- TmMg$_{2}$ in No. 194: DFT (r2SCAN) (remark: metallic, and in good metals electrons carry most of the heat) bulk-to-shear modulus ratio 1.70, longitudinal speed of sound 4.17 km/s, shear sound velocity 2.39 km/s, mean sound velocity v$_{m}$ 2.66 km/s, Debye characteristic temperature 270 K, κ$_{ph}$,min 0.58 W/(m K)